Calculated properties

| crystal | symmetry | system | functional | remark | calculated band gap [eV] |
|---|---|---|---|---|---|
| HfAu<sub>5</sub>Zn<sub>4</sub>(110) slab | P4/mmm | 8.8 Å film | HSE12 | - | 0.00 |
| Cd<sub>2</sub>SPo | I-42d | - | HSEsol | - | 0.63 |
| Sn2STe | Pmc21 | (010) surface, 4.6 Å film | HISS | doubtful: the cells may differ in a second way, such as a distortion that only some of them made, so their differences needn't come from the stated change | 2.01 |
| KPbP | P6<sub>3</sub>mc | - | HISS | - | 1.06 |